formula & functional & remark & result \\
\hline
Gd$_{3}$GaO$_{6}$(110) [Cmc2$_{1}$]/BiOF(001) [P4/nmm] stack & r2SCAN+rVV10 with HSE06 band edges & 4f levels left out; this method missed its lab check & band offset CBM(Gd$_{3}$GaO$_{6}$) − CBM(BiOF) 1.97 eV \\
Pnna BiNbO4(010) on F-43m AlP(110) & r2SCAN+rVV10 with HSE06 band edges & this method missed its lab check & band offset CBM(BiNbO$_{4}$) − CBM(AlP) 0.28 eV \\
I-43d Bi4Ge3O12(100) on P21/c TaON(100) & r2SCAN+rVV10 with HSE06 band edges & this method missed its lab check & band offset CBM(Bi$_{4}$Ge$_{3}$O$_{12}$) − CBM(TaON) 0.80 eV \\
I-42d AgInSe2(101) on Pm-3m TlCl(110) & r2SCAN+rVV10 with HSE06 band edges & this method missed its lab check & band offset CBM(AgInSe$_{2}$) − CBM(TlCl) -0.35 eV \\
I-43d Bi4Ge3O12(100) on F-43m BP(100) & r2SCAN+rVV10 with HSE06 band edges & this method missed its lab check & band offset CBM(Bi$_{4}$Ge$_{3}$O$_{12}$) − CBM(BP) -0.18 eV \\
C2221 Y3TaO7(110) on Fm-3m PbS(111) & r2SCAN+rVV10 with HSE06 band edges & this method missed its lab check & band offset CBM(Y$_{3}$TaO$_{7}$) − CBM(PbS) 1.83 eV \\
Fm-3m PbTe(111) on Pnnm InS(010) & r2SCAN+rVV10 with HSE06 band edges & this method missed its lab check & band offset CBM(PbTe) − CBM(InS) -0.85 eV \\
Bi$_{2}$O$_{2}$Se(103) [I4/mmm]/SiS$_{2}$(110) [Ibam] stack & r2SCAN+rVV10 with HSE06 band edges & - & band offset CBM(Bi$_{2}$O$_{2}$Se) − CBM(SiS$_{2}$) -1.50 eV \\